{"formula": "ordered Hf0.5Zr0.5O2", "sg": "Pc", "case": "nearest-neighbor H_i–Vac_O pair, polar orthorhombic phase, Hf and Zr in alternate (001) planes, charge +1, at a 3-fold site of O, C1 symmetry, local vibrational mode: the 3rd highest of 3", "xc": "HSE06 at r²SCAN's lattice", "remark": "the H fills the vacancy; the structure may be metastable in r2SCAN; may lie within the host's longitudinal optical band", "ν_harm [cm⁻¹]": 802}
{"formula": "zinc-blende SiC (3C, F-43m) with 6.25% Bi substitution on the C sublattice (3.0×10²¹ dopants/cm³)", "case": "without spin-orbit coupling, periodic arrangement of neutral dopant atoms, undoped bulk r2SCAN cell dimensions", "xc": "DFT-r2SCAN", "remark": "not checked against measurements; the valence band edge is ill-defined", "doping-induced shift of the lowest VBM-derived level [eV]": -0.732, "spectral weight (SW) of the lowest of the levels split from the top of the valence band [%]": 48, "doping-induced shift of the second-lowest sublevel of the split valence band edge [eV]": 0.847, "VBM spectral weight (second split component from the bottom) [%]": 46}